r²SCAN with HSE06 band edges gives Hf3Au deposited on HfSiO4 (remark: a learned potential made the glass; doubtful) a hole barrier of 4.80 eV. r²SCAN+rVV10 gives P3121 Te(10-10) on P-421m BaSe3(100) a work of separation of 0.262 J/m², a shortest distance across of 2.94 Å and an interface dipole of -0.0681 eV. r²SCAN+rVV10 predicts that R-3m CuCrO2(1-102) on F-43m BN(110) has a work of separation of 0.779 J/m², a shortest distance across of 1.44 Å and an interface dipole of -0.518 eV. r²SCAN+rVV10 with HSE06 band edges gives P4/mmm FePt(001) on I-4 ZnGa2Se4(100) (remark: this method failed a lab check: a barrier's change between two metals on one substrate) an electron barrier of 1.52 eV and a hole barrier of 0.913 eV. r²SCAN+rVV10 predicts that Rh(001) on HfO2(001) (tetragonal zirconia structure) (remark: this method failed a lab check: a work of adhesion's change between two substrates) has a work of separation of 1.75 J/m², a work of adhesion (at most twice the metal's surface energy) of 1.75 J/m² and a contact angle of 116 degrees. r²SCAN+rVV10 gives ZrO2(100) (Pca21) with a HfSi(210) (Pnma) overlayer a shortest distance across of 2.05 Å and an interface dipole of -0.339 eV. r²SCAN+rVV10 with HSE06 band edges predicts that Amm2 BaTiO3(100) on P42/nmc ZrO2(001) has a valence offset (film less substrate) of 0.906 eV and a conduction offset (film less substrate) of -1.27 eV. r²SCAN+rVV10 with HSE06 band edges gives InSbS3(001) (Pnma)/Sr4As2O(001) (I4/mmm) a valence offset (film less substrate) of -1.76 eV and a conduction offset (film less substrate) of -1.35 eV. r²SCAN+rVV10 predicts that VIr3(100) (Pm-3m) with a Nb(100) (Im-3m) overlayer, coincidence cell 4 has a work of separation of 5.22 J/m², a shortest distance across of 2.47 Å and a contact potential of -1.60 eV. r²SCAN+rVV10 gives MgGeAs2(001) (I-42d) with a Sr3SnO(100) (Pm-3m) overlayer, coincidence cell 2 (remark: this method failed a lab check: work of separation) a work of separation of 1.74 J/m². r²SCAN+rVV10 predicts that I41/amd WB(001) on Pmmm KAuO2(001) (remark: this method failed a lab check: work of separation) has a work of separation of 0.382 J/m². r²SCAN with hybrid band edges gives ZrN0.19O1.71 in contact with 4H-SiC (remark: a learned potential made the glass) a hole barrier of 1.59 eV. r²SCAN+rVV10 with HSE06 band edges gives Fm-3m Au(111) on P63/mmc CuAlO2(11-20), fit 2 (remark: this method failed a lab check: a barrier's change between two metals on one substrate) an electron barrier of 2.50 eV and a hole barrier of 1.01 eV. r²SCAN+rVV10 with HSE06 band edges gives the Al(110) (Fm-3m)/LaOF(101) (P4/nmm) interface (remark: this method failed a lab check: a barrier's change between two metals on one substrate) an electron barrier of 2.40 eV and a hole barrier of 3.99 eV. r²SCAN+rVV10 predicts that LaSF(001) (P4/nmm) with a MoO2(010) (P21/c) overlayer, coincidence cell 2 (remark: this method failed a lab check: work of separation) has a work of separation of 0.835 J/m². r²SCAN with HSE06 band edges predicts that the Ti5Si3–Si(110) interface, with In segregated at the interface (remark: this method failed a lab check: a barrier's change on adding atoms) has an electron barrier of 0.309 eV and a hole barrier of 0.810 eV. r²SCAN+rVV10 gives LaGaO3(100) (Pnma) with a Si(110) (Fd-3m) overlayer, coincidence cell 2 a work of separation of 1.99 J/m², a shortest distance across of 1.75 Å and an interface dipole of 2.30 eV. r²SCAN+rVV10 with HSE06 band edges gives AlInN2(100) (Pmc21) [wurtzite (11-20)]/SrTiO3(100) (Pm-3m) a valence offset (film less substrate) of 0.926 eV and a conduction offset (film less substrate) of 0.106 eV. r²SCAN+rVV10 predicts that InGaO3(10-10) (P63/mmc) with a Ti5Si4(100) (P41212) overlayer (remark: this method failed a lab check: work of separation) has a work of separation of 2.59 J/m². r²SCAN+rVV10 predicts that P-6m2 LiPd(10-11) on Fd-3m MgAl2O4(111), fit 3 has a shortest distance across of 1.83 Å and an interface dipole of 2.01 eV. r²SCAN+rVV10 with HSE06 band edges predicts that Fm-3m Cs2PtCl6(100) on I4/mmm Ca4Sb2O(001) has a valence offset (film less substrate) of -2.79 eV and a conduction offset (film less substrate) of -1.00 eV. r²SCAN+rVV10 with HSE06 band edges gives PbTiO3(100) (P4mm)/InGaZnO4(11-20) (R3m) a valence offset (film less substrate) of 0.839 eV and a conduction offset (film less substrate) of 0.710 eV. r²SCAN+rVV10 with HSE06 band edges gives monolayer HfS2 on RuAl(110) (remark: the sheet didn't stay whole; this method failed a lab check: a barrier's change between two contacts, against spectra) an electron barrier of 0.505 eV and a hole barrier of 1.55 eV. r2SCAN predicts that AgCdAlTe3 (Cm) has a smallest cell that fits Si(001) within 2% of 178 Å² and a strain at the best simple match to Si(001) of 9.4 %. r²SCAN+rVV10 with HSE06 band edges gives the Na(111) (Im-3m)/LuVO4(110) (I41/amd) interface (remark: this method failed a lab check: a barrier's change between two metals on one substrate) an electron barrier of 0.401 eV and a hole barrier of 4.02 eV. r²SCAN+rVV10 gives Rb2S5(001) (P212121) with a LaPd3(100) (Pm-3m) overlayer a shortest distance across of 2.29 Å and an interface dipole of -0.485 eV. r²SCAN+rVV10 predicts that CuGaS2(110) (I-42d) with an AgCl(110) (Fm-3m) overlayer has a work of separation of 0.958 J/m², a shortest distance across of 2.33 Å and an interface dipole of -0.411 eV. r2SCAN predicts that Ta3VC4 (Pm-3m) has a density of 12.38 g/cm³, an energy above competing phases of 18 meV/atom, a cohesive energy of 8.02 eV/atom and a states at Fermi level of 0.32 per eV per atom. r²SCAN+rVV10 gives As2Te3(201) (C2/m) with a CuAlTe2(110) (I-42d) overlayer a work of separation of 0.266 J/m², a shortest distance across of 2.72 Å and an interface dipole of 0.587 eV. r²SCAN with hybrid band edges gives Al0.6Ti0.4O1.7 in contact with GaN (remark: a learned potential made the glass) a hole barrier of 1.17 eV. r²SCAN+rVV10 with HSE06 band edges gives Fm-3m ThO2(111) on F-43m GaAs(111)A, fit 3 a valence offset (film less substrate) of -3.55 eV and a conduction offset (film less substrate) of 1.17 eV. r²SCAN+rVV10 predicts that AlGaN2(100) (Pmc21) [wurtzite (11-20)] with a ScPt3(111) (Pm-3m) overlayer (remark: this method failed a lab check: work of separation) has a work of separation of 2.51 J/m².